Computed values

crystal	symmetry	functional	D(E) averaged from about 0.2 eV below to about 0.2 eV above EF [states/eV per atom]
rhombohedral AsHg2I	R3m	r²SCAN+D4	0.056